According to HISS, the (100) surface of SrAu3Si2 [C2/m] (21.9 Å film) (remark: doubtful) has a WF of 3.7 eV. According to vdW-DF-cx, the (100) surface of YCu4Zn2 [I4/mmm] (9.5 Å film) (remark: doubtful) has a density of states N(E) averaged over approximately EF ± 0.2 eV of 0.404 states/eV per atom. At the DFT-PBEsol level, Cu2ZrS3 [C2/m] (remark: doubtful) shows a harmonic mean of the directional hole effective masses of 0.655 m_0. According to OFR2, a neutral Ni vacancy in BaIrNiAs2 [I-4m2] (25-atom cell) has a density of states N(E) averaged over approximately EF ± 0.4 eV of 0.789 states/eV per atom. According to hybrid DFT (HSE06), the (110) surface of Ga2Si2O7 [C2/m] (4.8 Å film) has a calculated electronic band gap of 4.9 eV. According to hybrid DFT (HSE06), a neutral Sc vacancy (site 2 of 2) in LiSc2BiO6 [R3] (40-atom cell, from the pure elements) has an E_form of 13.3 eV. According to vdW-DF2, Ir substituting for Ta in LaTaO4 [Cmc21] (1 in 4) has a net magnetic moment of the simulation cell (spin only) of 2 μB and a maximum site-projected spin moment of 1.071 μB. At the HISS level, Pb5Se2Te3 [Immm] shows a calculated electronic band gap of 1.0 eV. At the DFT-PBEsol level, Zn3CdAs4O14 [P1] shows a V/N of 12 A^3/atom. At the r2SCAN+rVV10 level, TiCr2Te6 [C2/m] shows a magnetization M of 0.6 μB per atom. At the DFT-PBEsol level, the (1 1 0) surface plane of NpTe [Pm-3m] (15.7 Å film) shows a γ_surf of 0.8 J m-2. At the TM level, LaCoPdP2 [P4/nmm] (remark: doubtful: it includes the strain energy of another functional's geometry) shows a heat of formation of -1.1 eV/atom. At the SevenNet-0 (machine-learned potential) level, SrHfIr2Al [I-4m2] shows a V/N of 21 A^3/atom. According to DFT (LDA), scheelite-type BaWO4 [I41/a] has a calculated widest gap in the density of states around EF of 4.690 eV and a calculated highest occupied to lowest unoccupied eigenvalue gap of 4.690 eV. At the rVV10 level, a sheet of InGaSe3 [P21/m] (4 layers) shows a conduction-band effective mass of 0.25 m_0. According to DFT-PBEsol, Lu4Te3S3O [C2] (remark: doubtful: the cell and its end members may not have kept one structure) has an E_mix (ref. Lu4Te3S4 and Lu4Te3O4, both C2/m) of 71.55 meV/atom. According to DFT-PBEsol, Se-site As (site 3 of 5) in Cd6Se5Te [Pm] (1 in 10) (remark: doubtful) has a net magnetic moment of the simulation cell (spin only) of 0.332 μB and a maximum site-projected spin moment of 0.078 μB. At the rev-vdW-DF2 level, a nanosheet of Mo2STe3 [Pmn21] (1 layer) shows a calculated Eg (direct) of 1.168 eV. At the PET-MAD-S 1.6 (machine-learned potential) level, the (001) surface of Ca3IrSn3 [C2/m] (14.3 Å film) shows a γ_surf of 0.7 J m-2. According to MACE-MPA-0 (machine-learned potential), the (11-20) surface plane of ScCuSe2 [P3m1] (11.7 Å film) has a γ_surf of 0.5 J m-2. At the DFT (r2SCAN) level, Ag-site Zn in Mg2NiAg [P4/mmm] (1 in 8) shows a change in average atomic volume of -0.419 %. At the DFT (r2SCAN) level, La-site Y (9-fold site) in La4NiGa3 [Pmm2] (1 in 16) shows a cell parameter a of 4.311 Å, a b of 4.573 Å, a lattice parameter c of 10.63 Å, a ⟨dNN⟩ (dopant site, 9-fold coordination) of 3.210 Å and a change in average atomic volume of -0.946 %. At the PET-OMat-S (machine-learned potential) level, B-site Te (site 2 of 3) in ω-WB2 (1 in 32) shows a substitutional energy of 10.1 eV. At the DFT-PBEsol level, Sn2AsTe [P-3m1] shows a density of states N(E) averaged over approximately EF ± 0.4 eV of 0.451 states/eV per atom.